DFT results

tetragonal MnRuGa₂ [P4/mmm, #123]
functional: PET-OMat-S (machine-learned potential)
bulk modulus K: 116 GPa

Sr2RuNbO6 [P4/mmm], -2% uniaxial strain along [110]
functional: GGA-PBE
remark: doubtful
spin polarization ratio near the Fermi energy: -42.70 %